Calculated properties

According to DFT-HSE06, Sr$_2$Ca$_2$Pb$_2$P$_2$BiSb [Cm, #8] has a calculated smallest direct gap of 0.874 eV.
At the DFT-HSE06 level, NaCuHgSnS$_4$ [I$\bar{4}$, #82] (lattice fixed to that of AgCuHgSnS$_4$) shows a calculated smallest direct gap of 1.377 eV.
At the DFT-PBEsol level, NaClF [I4/mmm, #139] shows a calculated smallest direct gap of 2.091 eV.
At the HISS level, CoAsO$_4$ [C2/m, #12] ((100) plane strained biaxially by -1.2%) shows a calculated smallest direct gap of 5.756 eV.
At the MVS level, MgAg$_2$SnS$_4$ [P$\bar{4}$2m, #111] shows a calculated smallest direct gap of 1.434 eV.
At the DFT-HSE06 level, tetragonal GeO$_2$ (uniaxially strained by +1.6% along [110]) shows a calculated smallest direct gap of 3.592 eV. Measurements on unstrained GeO2 (rutile, P42/mnm) find a band gap of 4.6 eV.
According to DFT-r2SCAN, Mg$_2$Zn$_3$CdS$_2$Se$_4$ [P1, #1] ((100) plane strained biaxially by -4.5%) has a calculated smallest direct gap of 2.258 eV.
At the HSEsol level, KBeSb [P$\bar{6}$m2, #187] shows a calculated smallest direct gap of 1.719 eV and a hole mass (harmonic mean over directions) of 0.301 m_e.